Calculated properties

A Ge atom (bonded to 4 Ge at 2.43 to 2.48 Å; 3.3 Å from the defect's centre; 5.0 Å into the Ge from the interface) at interstitial H (charge +1; 7.3 Å into the Ge from the interface) in a stack of GeO₂/Ge(001) stack was studied in HSE06 (remark: one small model of the interface), where its germanium partial atomic charge (IAO scheme, ground state) equals 0.00 e.